First-principles data

Task: estimate the r²SCAN result for Cd2LiIO6 (R-3).
Answer: abs(CQ) for O 8.18 MHz and highest-frequency O NQR line 2.42 MHz

Task: estimate the r2SCAN+rVV10 result for Sr2Ge2Bi (Cmmm).
Answer: heat of formation -0.72 eV per atom

Q: What does r²SCAN give for AuMnSe2 (R-3m)?
A: The Mn spin moment magnitude (with SOC) is 3.95 μ_B.

Q: What does r2SCAN+U give for PaCr2CuO8 (I-4m2)?
A: The ΔE_hull is 166 meV per atom, the ρ is 5.78 g/cc and the ΔHf (incl. SOC) is -2.186 eV per atom.

Q: What does r2SCAN+rVV10 give for SrCa3Cu4 (P3m1)?
A: The calculated Eg is 0.00 eV.

Q: What does r²SCAN give for Zn2IrRuCo2Ta2 (P-4m2)?
A: The tantalum 5d occupation number per atom is 4.1, the band center ε_5d − EF of occupied Ta states is -3.17 eV, the cobalt 3d occupation number per atom is 7.9, the band center ε_3d − EF of occupied Co states is -2.17 eV, the ruthenium 4d occupation number per atom is 7.6 and the band center ε_4d − EF of occupied Ru states is -2.70 eV.

Q: What does r²SCAN give for V8Tl2O21 (C2/m)?
A: The thallium 6s occupation number per atom is 1.8, the occupied Tl 6s band center relative to the valence band maximum is -2.11 eV, the thallium 6p occupation number per atom is 0.5, the occupied Tl 6p band center relative to the valence band maximum is -3.28 eV, the vanadium 3d occupation number per atom is 2.9 and the occupied V 3d band center relative to the valence band maximum is -3.52 eV.

Q: What does r2SCAN+U give for Na3Cr4F12 (R-3)?
A: The EFG tensor eigenvalue Vzz for Na is 1.85 ×10²¹ V/m², the EFG asymmetry (Na) is 0.53, the abs(CQ) for Na is 4.65 MHz and the highest-frequency Na NQR line is 2.43 MHz.

Task: estimate the r²SCAN result for PdRb2H4 (P42/mnm).
Answer: heat of formation -0.34 eV per atom

Q: What does r2SCAN+rVV10 give for BiNa3Cl6 (R-3)?
A: The EFG tensor eigenvalue Vzz for Bi is -5.85 ×10²¹ V/m², the EFG asymmetry (Bi) is 0.00, the abs(CQ) for Bi is 59.7 MHz, the highest-frequency Bi NQR line is 9.95 MHz, the EFG tensor eigenvalue Vzz for Cl is 9.16 ×10²¹ V/m² and the EFG asymmetry (Cl) is 0.10.

Task: estimate the r²SCAN result for NiAsF (P21).
Answer: G-modulus 40.7 GPa, elastic modulus 107 GPa, Poisson's ratio 0.32, ρ 5.88 g/cc, bulk modulus B 96.2 GPa and universal anisotropic index 0.66

Q: What does r2SCAN+rVV10 give for PtHgTl2Br6 (Fm-3m)?
A: The electronic density of states N(EF) with SO coupling is 0.06 per eV per atom.

Task: estimate the r2SCAN shifted to the HSE06 gap result for Y2S6O21 (P-1).
Answer: direct absorption onset at α = 1 μm⁻¹ 7.59 eV, calculated offset of the absorption onset above the band gap 0.20 eV, direct absorption onset at α = 10 μm⁻¹ 8.14 eV, coefficient of direct absorption for 589 nm light 0.00 per μm and photovoltaic efficiency limit of a 0.5 μm film from direct optical transitions 0.0 %

Task: estimate the r²SCAN result for Ga3Au5Ca2 (P-4m2).
Answer: electronic density of states N(EF) with SO coupling 0.33 per eV per atom

Task: estimate the r²SCAN result for PtMoSi (Pnma).
Answer: interband imaginary permittivity ε″ at 0.5 eV 53, interband imaginary permittivity ε″ at 0.75 eV 44, interband imaginary permittivity ε″ at 1 eV 32, interband imaginary permittivity ε″ at 1.25 eV 22, interband imaginary permittivity ε″ at 1.5 eV 23 and interband imaginary permittivity ε″ at 2 eV 27

Q: What does r²SCAN give for PtDyP (P-6m2)?
A: The heat of formation is -1.53 eV per atom.

Task: estimate the r2SCAN+U result for CrFeYO5 (P21/c).
Answer: heat of formation -2.58 eV per atom

Q: What does r²SCAN give for Bi3Ir2Mg8 (Cmmm)?
A: The resistivity–mean free path product along the worst axis is 45.3 ×10⁻¹⁶ Ω m².

Task: estimate the r²SCAN result for Rh6NiCr5 (Immm).
Answer: average volume per atom 13.3 Å³/atom

Task: estimate the r2SCAN+rVV10 result for CoGeTe3 (R-3).
Answer: density of states effective mass for electrons 1.5 m_0, effective density of states for electrons at room temperature 4.8e+19 cm^-3, energy separation between the two lowest conduction bands 0.66 eV, valence-band hole effective mass 0.68 m_0, effective hole mass for density of states calculations 2.1 m_0 and effective valence band density of states (300 K) 7.6e+19 cm^-3

Task: estimate the r2SCAN+U result for CrV5O12 (C2).
Answer: heat of formation -2.37 eV per atom

Q: What does r²SCAN give for VRh2Ge (Cmcm)?
A: The resistivity–mean free path product along the worst axis is 37.8 ×10⁻¹⁶ Ω m².

Q: What does r²SCAN give for TaRh3Sr8O16 (I-4)?
A: The density of electronic states at εF is 0.24 per eV per atom.

Q: What does r²SCAN give for K2B4O9H4 (Pbcn)?
A: The heat of formation is -2.10 eV per atom.